{"formula": "Y2CS", "sg": "No. 166", "xc": "r2SCAN", "ε_inf": 14.8, "lattice contribution to the static dielectric constant": 43.0, "n": 3.85, "linear birefringence": 0.564, "normal-incidence reflectance below the band gap": 0.346, "electronic part of the polarisability (αel) [Å³ per formula unit]": 15.0}
{"formula": "Na5Hf2F13", "sg": "C2/m", "xc": "HSE06", "ε_inf": 1.96, "n": 1.40, "linear birefringence": 0.008, "normal-incidence reflectance below the band gap": 0.028, "electronic part of the polarisability (αel) [Å³ per formula unit]": 15.2}
{"formula": "CuInHfSeS2", "sg": "Cmcm", "xc": "r2SCAN", "ε_inf": 10.4, "lattice contribution to the static dielectric constant": 51.1, "n": 3.22, "linear birefringence": 0.266, "normal-incidence reflectance below the band gap": 0.277, "electronic part of the polarisability (αel) [Å³ per formula unit]": 24.0}
{"formula": "double perovskite Ca2CrTaO6", "xc": "HSE06", "ε_inf": 4.39, "n": 2.09, "linear birefringence": 0.012, "normal-incidence reflectance below the band gap": 0.125, "electronic part of the polarisability (αel) [Å³ per formula unit]": 14.5}
{"formula": "aluminum sulfide", "sg": "No. 167", "xc": "r2SCAN", "ε_inf": 6.44, "lattice contribution to the static dielectric constant": 7.94, "n": 2.54, "linear birefringence": 0.040, "normal-incidence reflectance below the band gap": 0.189, "electronic part of the polarisability (αel) [Å³ per formula unit]": 13.3}
{"formula": "SrCoGe2O6", "sg": "No. 15", "xc": "HSE06", "ε_inf": 3.34, "n": 1.83, "linear birefringence": 0.038, "normal-incidence reflectance below the band gap": 0.086, "electronic part of the polarisability (αel) [Å³ per formula unit]": 13.2}
{"formula": "Bi6GeSe10", "sg": "No. 166", "xc": "r2SCAN and r2SCAN+rVV10", "remark": "has imaginary modes", "ε_inf": 17.0, "n": 4.12, "linear birefringence": 0.905, "normal-incidence reflectance below the band gap": 0.371, "electronic part of the polarisability (αel) [Å³ per formula unit]": 96.4, "maximum polar-mode LO frequency ωLO [cm⁻¹]": 185}
{"formula": "Cu2ZnSiSe2S2", "sg": "C2", "xc": "r2SCAN", "ε_inf": 7.48, "lattice contribution to the static dielectric constant": 2.37, "n": 2.73, "linear birefringence": 0.093, "normal-incidence reflectance below the band gap": 0.216, "electronic part of the polarisability (αel) [Å³ per formula unit]": 25.4}
{"formula": "glaserite-type rubidium lutetium double phosphate", "xc": "r2SCAN", "remark": "has imaginary modes", "ε_inf": 2.67, "lattice contribution to the static dielectric constant": 7.92, "n": 1.63, "linear birefringence": 0.035, "normal-incidence reflectance below the band gap": 0.058, "electronic part of the polarisability (αel) [Å³ per formula unit]": 19.0}
{"formula": "CuMnPdO4", "sg": "Imma", "xc": "HSE06", "ε_inf": 10.8, "n": 3.28, "linear birefringence": 0.492, "normal-incidence reflectance below the band gap": 0.284, "electronic part of the polarisability (αel) [Å³ per formula unit]": 14.0}
{"formula": "Ba4SbAsO", "sg": "Cmcm", "xc": "HSE06", "ε_inf": 7.47, "n": 2.73, "linear birefringence": 0.071, "normal-incidence reflectance below the band gap": 0.216, "electronic part of the polarisability (αel) [Å³ per formula unit]": 39.2}
{"formula": "FeIn2TeSe3", "sg": "P1", "xc": "r2SCAN+rVV10 and PBEsol+U", "ε_inf": 8.84, "lattice contribution to the static dielectric constant": 2.97, "n": 2.97, "linear birefringence": 0.117, "normal-incidence reflectance below the band gap": 0.247, "electronic part of the polarisability (αel) [Å³ per formula unit]": 34.6}
{"formula": "NH4AgWS4", "sg": "I-4", "xc": "r2SCAN and r2SCAN+rVV10", "remark": "has imaginary modes", "ε_inf": 5.03, "n": 2.24, "linear birefringence": 0.260, "normal-incidence reflectance below the band gap": 0.147, "electronic part of the polarisability (αel) [Å³ per formula unit]": 25.0, "maximum polar-mode LO frequency ωLO [cm⁻¹]": 3375}
{"formula": "praseodymium metaphosphate", "sg": "No. 20", "xc": "r2SCAN", "ε_inf": 2.65, "lattice contribution to the static dielectric constant": 4.08, "n": 1.63, "linear birefringence": 0.054, "normal-incidence reflectance below the band gap": 0.057, "electronic part of the polarisability (αel) [Å³ per formula unit]": 15.1}
{"formula": "AgZnRhF6", "sg": "No. 163", "xc": "r2SCAN", "ε_inf": 2.99, "lattice contribution to the static dielectric constant": 3.12, "n": 1.73, "linear birefringence": 0.058, "normal-incidence reflectance below the band gap": 0.071, "electronic part of the polarisability (αel) [Å³ per formula unit]": 12.0}
{"formula": "AgAlGeSe4", "sg": "No. 82", "xc": "HSE06", "ε_inf": 6.64, "n": 2.58, "linear birefringence": 0.011, "normal-incidence reflectance below the band gap": 0.194, "electronic part of the polarisability (αel) [Å³ per formula unit]": 27.1}